Ta6MoW4Co in Imm2; BEEF-vdW; average DOS within approximately ±0.4 eV of the Fermi level: 0.696 states/eV per atom